Computed values

When chalcopyrite CuBSe2 in I-42d (at 6 GPa) is calculated with r²SCAN, the volume is 16.0 Å³ per atom.
When AuGeSb in F-43m (+3% uniaxial strain along [110]) is calculated with MACE-MPA-0 (machine-learned potential), the volume is 24.1 Å³ per atom.
When Zn2SeTe in R3m (R3m order with 12% unlike pairs) is calculated with PET-OMat-S (machine-learned potential), the volume is 26.5 Å³ per atom.
When tetragonal intermetallic Co2CuAl3 in P4/mmm, tetragonal is calculated with r2SCAN+rVV10, the volume is 11.7 Å³ per atom.
We ran GGA-PBEsol on Hf2ZrTiN4 in C2/m and found that its volume is 11.1 Å³ per atom.
We ran GGA-PBEsol on orthorhombic intermetallic Pd5AuCu8 in Amm2, orthorhombic (P = 10 GPa) and found that its volume is 12.3 Å³ per atom.
We ran r²SCAN on monoclinic Ga2AlPS3 in Cm, monoclinic and found that its volume is 21.5 Å³ per atom.
We ran SevenNet-l3i5 (machine-learned potential) on rhombohedral Mg2YPO6 in R3, rhombohedral and found that its volume is 10.6 Å³ per atom.
When tetragonal PbVNO2 in P4/mmm, tetragonal is calculated with GGA-PBEsol, the volume is 11.4 Å³ per atom.
We ran GGA-PBEsol on monoclinic ordered Sn2HgS1.5Te1.5 in Pm, monoclinic and found that its volume is 28.6 Å³ per atom.
When monoclinic C6H4BCl3N2Te in C2/m, monoclinic is calculated with r2SCAN+D3(BJ), the volume is 14.7 Å³ per atom.
We ran r²SCAN on cubic intermetallic V6MnCo in Pm-3, cubic and found that its volume is 12.4 Å³ per atom.